{"compound": "TiN(111) with a full monolayer of O at the next-layer N lattice sites and 1/3 ML H bonded to O", "system": "reaction O-H* + HfCl4 → O-HfCl3* + HCl at a full inhibitor layer of trimethoxy(propyl)silane (bound by Si(nPr)(OMe)3 + H* → SiC5H13O2* + CH4O; 1.8 per nm²), 1.62 nm² cell", "method": "r2SCAN+rVV10", "remark": "an unconfirmed saddle", "Bader charge of the reacting H atom at the transition state [e]": 0.45, "Bader charge of the reacting Hf atom at the transition state [e]": 2.53, "Bader charge of the reacting Cl atom at the transition state [e]": -0.44}
{"compound": "amorphous Si₃N₄ surface with 4.3 NH₂ nm⁻² and 4.3 NH nm⁻²", "system": "reaction N-H* + HfCp2Cl2 → N-Hf(C5H5)Cl2* + CpH (HfCp2Cl2 = dichlorobis(cyclopentadienyl)hafnium), 1.16 nm² cell", "method": "r2SCAN+rVV10", "remark": "one patch of a glass that a learned potential made; the slab has a lower form", "Bader charge of the reacting H atom at the transition state [e]": 0.32, "Bader charge of the reacting Hf atom at the transition state [e]": 2.37}
{"compound": "amorphous SiO₂ with 4.1 OH/nm²", "system": "reaction O-H* + MoO2Cl2 → O-MoO2Cl* + HCl at a full inhibitor layer of 1,3-dimethylimidazol-2-ylidene (bound by IMe + H* → C5H9N2*; 0.7 per nm²), 1.45 nm² cell", "method": "r2SCAN+rVV10", "remark": "one patch of a glass that a learned potential made; the slab has a lower form", "Bader charge of the reacting H atom at the transition state [e]": 0.50, "Bader charge of the reacting Mo atom at the transition state [e]": 2.59, "Bader charge of the reacting Cl atom at the transition state [e]": -0.58}
{"compound": "hydroxylated ZrO₂ (monoclinic) (001), 7.5 bridging OH/nm^2", "system": "reaction O-H* + Zr(NEtMe)4 → O-Zr(NEtMe)3* + HNEtMe (first ligand exchange), 1.07 nm² cell", "method": "r2SCAN+rVV10", "remark": "crowded by its periodic images", "Bader charge of the reacting H atom at the transition state [e]": 0.57, "Bader charge of the reacting Zr atom at the transition state [e]": 2.46, "Bader charge of the reacting N atom at the transition state [e]": -1.21}
{"compound": "AlN(0001), with NH2 on three in four of the top Al atoms and NH3 on the rest", "system": "reaction N-H* + SiMe3(NMe2) → N-SiMe3* + HNMe2 (SiMe3(NMe2) = (dimethylamino)trimethylsilane), 1.00 nm² cell", "method": "r2SCAN+rVV10", "remark": "the polar slab has an unscreened field", "Bader charge of the reacting H atom at the transition state [e]": 0.44, "Bader charge of the reacting Si atom at the transition state [e]": 2.87}
{"compound": "H-terminated 4H-SiC(0001)", "system": "reaction SiH2Cl2(g) + H* → SiH2Cl* + HCl(g) (exchange with a surface group; the two bonds swap partners) at a surface Si atom, 0.98 nm² cell", "method": "r2SCAN+rVV10", "Bader charge of the reacting H atom at the transition state [e]": -0.34, "Bader charge of the reacting Cl atom at the transition state [e]": -0.51}
{"compound": "hydroxylated α-Al₂O₃(0001) with 15.3 bridging OH/nm²", "system": "reaction O-H* + O-SiH2(NHtBu)* → (O)2SiH2* + tBuNH2 (later ligand exchange; following O-H* + SiH2(NHtBu)2 → O-SiH2(NHtBu)* + tBuNH2; the grafted Si is bonded to one O of the surface), 1.37 nm² cell", "method": "r2SCAN+rVV10", "Bader charge of the reacting H atom at the transition state [e]": 0.57, "Bader charge of the reacting Si atom at the transition state [e]": 3.10, "Bader charge of the reacting N atom at the transition state [e]": -1.34}
{"compound": "amorphous TiO₂ with 4.1 OH/nm²", "system": "reaction O-H* + Ru(acac)3 → O-Ru(acac)2* + Hacac (Ru(acac)3 = tris(acetylacetonato)ruthenium), 1.46 nm² cell", "method": "r2SCAN+rVV10", "remark": "one patch of a glass that a learned potential made; the saddle covers only part of the step", "Bader charge of the reacting H atom at the transition state [e]": 0.63, "Bader charge of the reacting Ru atom at the transition state [e]": 1.66}
{"compound": "HfO₂(001) (monoclinic phase, bare surface)", "system": "etch step *OH + *OH → *O + H2O(g) (H2O forming from OH and a neighbouring OH; once the site has reacted with 2 HBr), 1.06 nm² cell", "method": "r2SCAN+rVV10", "remark": "the surface is metastable, as it has a lower form", "Bader charge of the reacting H atom at the transition state [e]": 0.64}
{"compound": "amorphous Ta₂O₅ with 4.7 OH/nm²", "system": "reaction O-H* + MoO2Cl2 → O-MoO2Cl* + HCl, 1.27 nm² cell", "method": "r2SCAN+rVV10", "remark": "one patch of a glass that a learned potential made; other bonds change too; the slab has a lower form", "Bader charge of the reacting H atom at the transition state [e]": 0.49, "Bader charge of the reacting Mo atom at the transition state [e]": 2.59, "Bader charge of the reacting Cl atom at the transition state [e]": -0.58}